- zirconium indium boride (Zr3InB) in Pm-3m, neutral vacancy on the Zr sublattice, 35-atom cell, μ_i = μ_i(pure element): DFT-r2SCAN energy of formation 3.38 eV